Computed values

When Mo3Si4Ge2 (space group C2) is calculated with MACE-MPA-0 (machine-learned potential), the heat of formation is -0.33 eV per atom.
When Zn substituting for In (next to 2 As and 2 P) in In4AlPAs4 (space group I-4m2) (1 in 12) is calculated with HSE06 (remark: doubtful: it includes the strain energy of another functional's geometry), the substitutional energy is 0.95 eV.
We ran BEEF-vdW on the (101) surface of Ir2AuSi2 (space group I4/mmm) (10.4 Å film) and found that its workfunction is 4.79 eV.
We ran r²SCAN+rVV10 on the Ti5NiGa4(110) surface (space group P4/mmm, No. 123) (slab thickness = 7.8 Å) (remark: doubtful: it includes the strain energy of another functional's geometry) and found that its specific surface energy is 1.91 J m-2.
We ran BLYP on FeIr3 (space group Pm-3m, No. 221) and found that its density of states N(E) averaged over approximately E_F ± 0.4 eV is 1.224 states/eV per atom and its spin polarization near the Fermi level is 18.43 %.
We ran r2SCAN on Mg9La16Y2 (space group C2/m, No. 12) (small pair separation) and found that its minimum distance between the two yttrium atoms is 3.758 angstrom.
We ran AM05 on the CsBC2F8(010) surface (space group P2_1/m, No. 11) (slab thickness = 7.5 Å) and found that its EA is 0.60 eV.
We ran PBEsol on the BaCdS2(001) surface (space group Pnma, No. 62) (slab thickness = 13.8 Å) and found that its specific surface energy is 0.51 J m-2.
We ran PBEsol on PtNiCu2Al6 (space group P3m1, No. 156) (remark: doubtful) and found that its density of states N(E) averaged over approximately E_F ± 0.4 eV is 0.200 states/eV per atom.
We ran r2SCAN on the VNi(110) surface (space group P4/mmm, No. 123) (slab thickness = 5.3 Å) and found that its workfunction is 4.42 eV.
When the neutral Ge vacancy (V_Ge) (site 2 of 2) in Si2CGe (space group Pmc2_1, No. 26) (cell size N_atoms = 32) is calculated with r²SCAN+SOC, the density of states N(E) averaged over approximately E_F ± 0.4 eV is 0.106 states/eV per atom.
We ran HSE06 on Cd at the Cu position (Cd_Cu) (site 2 of 2) in Zr2PdNiCu2In2 (space group P-4m2, No. 115) (on 1 of 8 sublattice sites) and found that its density of states N(E) averaged over approximately E_F ± 0.4 eV is 0.264 states/eV per atom.